DFT results

orthorhombic Sr2Au2ZnSi5 [Amm2], uniaxial strain ε = -0.5% along [100] | MACE-MPA-0 (machine-learned potential) | wavenumber of the lowest-lying optical phonon at the Brillouin zone centre (negative if imaginary): 60.57 1/cm
Sr2SnO4 [Cmce], -3% biaxial strain in the (100) plane | MACE-MPA-0+D3(BJ) (machine-learned potential) | wavenumber of the lowest-lying optical phonon at the Brillouin zone centre (negative if imaginary): -57.21 1/cm
tetragonal HfTaSi [P4/nmm] | PBEsol | wavenumber of the lowest-lying optical phonon at the Brillouin zone centre (negative if imaginary): 100.3 1/cm
orthorhombic ordered TiTa0.5Nb1.5 [Cmmm] | r²SCAN | wavenumber of the lowest-lying optical phonon at the Brillouin zone centre (negative if imaginary): 71.93 1/cm